DFT results

Q: What does DFT (LDA) give for Li2HfO3 (C2/m) (+3% biaxial strain in the (001) plane)?
A: The longest distance from O to its first shell of neighbours is 2.165 Å and the strain normal to the (001) plane is -0.971 %.

Q: What does DFT-PBE give for Tl6AsSbO6 (Cm) (at 1 GPa)?
A: The longest distance from O to its first shell of neighbours is 1.993 Å and the change in volume is -4.479 %.